DFT results

When adsorbed BC on Al/Co-terminated CoAl(110) is calculated with rev-vdW-DF2, the shortest interfacial B–Co bond, adsorbate B to surface Co is 1.92 Å, the shortest interfacial B–Al bond, adsorbate B to surface Al is 2.19 Å, the shortest interfacial C–Co bond, adsorbate C to surface Co is 1.92 Å, the shortest interfacial C–Al bond, adsorbate C to surface Al is 1.99 Å and the d(B–C) in the adsorbate is 1.48 Å.
When BH3 adsorbed on bare Co(0001) (coverage 1.19 per nm², intact) is calculated with RPBE, the closest bonding distance of adsorbate B to surface Co is 2.08 Å.